[GFN1-xTB (tight binding)] Be3MgSeTe3 [No. 160], -1.6% uniaxial strain parallel to [0001]: lowest optical phonon frequency at Γ (imaginary shown as negative) = 48.74 cm^-1
[DFT (PBEsol)] Nb7Au [P4/mmm], at 4 GPa: lowest optical phonon frequency at Γ (imaginary shown as negative) = 97.87 cm^-1
[SevenNet-l3i5 (machine-learned potential)] TiPd3Au2 [No. 65]: lowest optical phonon frequency at Γ (imaginary shown as negative) = -89.67 cm^-1
[DFT (PBEsol)] RbScTe2 [No. 166]: lowest optical phonon frequency at Γ (imaginary shown as negative) = 67.70 cm^-1
[PET-MAD-S 1.6+D3(BJ) (machine-learned potential)] GaAlPAs [No. 160]: lowest optical phonon frequency at Γ (imaginary shown as negative) = 73.79 cm^-1
[PET-OMAD-S (machine-learned potential)] CuCdGaS3 [Cm], +1.5% biaxial strain in the (001) plane: lowest optical phonon frequency at Γ (imaginary shown as negative) = 59.60 cm^-1
[PET-OMat-S (machine-learned potential)] β-NiMn, +4.5% uniaxial strain parallel to [001]: lowest optical phonon frequency at Γ (imaginary shown as negative) = 237.5 cm^-1
[DFT (r2SCAN)] CsAsN2 [No. 227]: lowest optical phonon frequency at Γ (imaginary shown as negative) = -221.2 cm^-1